First-principles data

ordered VS1.5Se0.5, 2D sheet, in-plane εxx = εyy = +2%
functional: HSEsol
remark: doubtful: this k-mesh is coarse for a metal
electron affinity: 5.9 eV